splitting of adsorbed SiHI₂ into adsorbed SiHI and one iodine adatom on the silicon-terminated (101̄1) plane of hexagonal MoSi₂ by harmonic transition-state theory on r2SCAN+rVV10//rev-vdW-DF2 (remark: the same calculation in rev-vdW-DF2 missed its lab check on barriers; the surface itself rearranges; an adsorbate has partly split) => base-10 logarithm of the forward reaction rate constant in s⁻¹ at 200 °C 10.7, base-10 logarithm of the forward reaction rate constant in s⁻¹ at 300 °C 11.0, base-10 logarithm of the forward reaction rate constant in s⁻¹ at 400 °C 11.3
clean TiN (100) facet, (1-ethyl-1,4-cyclohexadiene)(ethylbenzene)ruthenium adsorbed on a full inhibitor layer of pyridine (bound by pyridine → C5H4N* + ½ H2; 4.5 per nm²), 1.78 nm² cell, gas at 10 Pa by transition-state theory on optB88-vdW//r2SCAN+rVV10 (remark: not checked against measurements; its electronic state is in doubt; with estimated vibrations) => log₁₀ of the equilibrium fractional surface coverage of the undissociated molecule at 250 °C, reactions excluded -8.4
[11̄00] symmetric tilt grain boundary with (112̄3) boundary plane in hcp Os by RPBE (remark: not checked against measurements; the work of separation may be too high; may not be converged) => work of separation 5.22 J/m²
CH₃C(CH)CHC(CH₃)CH₂O(a) → CH₃C(C)CHC(CH₃)CH₂O(a) + H(a) on the Ru(0001) facet by optB88-vdW//rev-vdW-DF2 (remark: the same calculation in rev-vdW-DF2 missed its lab check) => reaction barrier measured from the adsorbed reactant 0.25 eV
SiO2 on Si(110), Si dangling bond (backed by three Si, a centre of the Pb family) near the interface, 0.9 Å into the Si from interface 2 by HISS (remark: one site in one model; the same calculation in HSE06 failed its lab check) => ε(+1/0) − E_VBM, Si 0.24 eV
amorphous In-Ga-Zn-O (In:Ga:Zn = 2:1:1), In atom (bonded to 5 O; to 6 O without the defect; 3.76 Å from the defect) at an O vacancy (charge +2; the missing O was bonded to 2 In and 1 Ga; nearest metals In at 2.3 Å, Ga at 2.4 Å, In at 2.4 Å, In at 2.7 Å and Ga at 3.5 Å) by r2SCAN meta-GGA (remark: not checked against measurements; a learned potential made the glass; includes a lasting rearrangement of the glass; without the cell's charged background, about 0.2 eV higher per unit of positive charge; with the core hole its sign may differ) => initial-state In 1s core-level shift (CLS) from the mean In binding energy in the defect-free film 0.00 eV, initial-state ΔBE(In 1s) vs. the same atom without the defect 0.17 eV
L12 ZrIr₃ (space group Pm3̄m) by r2SCAN + spin-orbit coupling (remark: not checked against measurements) => ρλ at constant λ 8.83 ×10⁻¹⁶ Ω m²
rock-salt MgO with 4 Be for Mg in 16 formula units, one quasi-random cell, (001) film clamped to the lattice of VN, space group P1 by r2SCAN+rVV10 (remark: not checked against measurements) => energy of the strained cell relative to the stress-free cell 7.0 meV per formula unit, average in-plane normal stress (positive in tension) -4.4 GPa, biaxial strain (positive = tensile) -1.46 %
non-crystalline Ta₂O₅, reaction Ta-O + NH3 → Ta-NH2 + H-O of one molecule with one Ta-O bond, at one 2.04 Å bond picked for a low transition state, with the attacked Ta bonded to 6 O, and the leaving O to 2 Ta at an angle of 159° to the bond by PBE0-D3(BJ) on r2SCAN+rVV10 geometries (remark: a learned potential made the glass; the attacked bond doesn't fully break) => calculated Γ–Γ gap of the periodic cell in the product configuration 5.51 eV
the bcc W(110) / one sheet of 2H-MoS2 / bcc W(110) junction, listed from the bottom up, matched at 6:5:6 surface cells, strained by up to 1.2%, each crystal's close-packed rows turned from the last one's by 19° then 19°, taking the sheet's zigzag rows by PBEsol + Landauer transport (remark: the same calculation in r2SCAN missed its lab check on sharp joins of pure metals; an idealized interface) => resistance-area product 3.03 fΩ m², average reflection probability R 72.8 %, Landauer conductance per unit cross-sectional area 0.2406 ×10¹⁵ S/m²
P-doped Janus 2H-WSSe monolayer, P on the Se sublattice, free-standing by HSE06 hybrid DFT (remark: such values missed their lab check) => (0/-1) charge transition level above the VBM 0.56 eV, (0/-1) charge transition level below the CBM 1.68 eV, (0/-1) charge transition level relative to the vacuum level -5.26 eV
ZrAl (space group Cmcm), zirconium self-interstitial (Zrᵢ), in an open site, not as a dumbbell, lowest such form found by PBEsol + dilute-defect thermodynamics (remark: not checked against measurements) => effective defect formation energy E_f,eff from the local Arrhenius slope of concentration at 300 °C, stoichiometric compound 3.43 eV, effective formation energy at 300 °C with 0.2 at.% excess Al 4.01 eV, effective formation energy at 300 °C with 0.2 at.% excess Zr 2.86 eV
slab model of the tetragonal HfO₂ (101) surface (P42/nmc, free-standing, 3 cation layers), indexed on a 3.6 × 3.6 × 5.2 Å cell, bare by HSE06 on r2SCAN+rVV10 geometries (remark: this method missed its lab check; the k-mesh can miss a band edge) => mean bulk-based ionization potential (IP) of the top and bottom surfaces 8.37 eV
β-trisilicon tetranitride (space group P6₃/m), hydrogen–germanium complex (Hᵢ–Ge_Si), charge 0, spin 1/2, about Cs symmetry, nucleus: Ge with 3 N at 1.85 to 1.88 Å, part of the defect and with the most spin by DD-PBE0 on HSE06 geometries (remark: this charge is never the stable one) => e²qQ/h of ⁷³Ge 15.3 MHz, site spin magnetisation (Voronoi-cell integration) 0.515 electrons
zinc monoxide, chromium interstitial (Crᵢ) by DD-RSH-CAM (remark: a lower state may be missing; a charge may not be stable; this method missed its lab check on levels) => zero-phonon line for electron capture in charge state +4 3.72 eV, relaxation energy E_rel (electron capture, initial charge +4) 2.05 eV, vertical emission energy for radiative electron capture by the +4 state 1.66 eV, emission bandwidth at 300 K for electron capture by a center of charge +4 0.95 eV
RhSi thermal ALD with sequential RhCl₃ and Si₃H₈ pulses on Si-terminated RhSi(011) (MnP-type cell with b < a < c), doses: 10 Pa for 2 s then 100 Pa for 10 s, with 5 s purges by a mean-field microkinetic model on rev-vdW-DF2 (worse than guessing on published processes) (remark: this model missed its lab check; growth from the precursor alone may be false; some by-products' volatility is assumed; saturation is unsure, as dense layers rebuild the surface; by-products leave only because the model's crowding weakens their binding; unlimited, CVD-like growth from an endless supply of gas; the amount may depend on the film's assumed reach; growth may be false, as a reactant would probably just condense) => net GPC (Rh, 200 °C) 28 atoms/nm², net GPC (Si, 200 °C) 37 atoms/nm²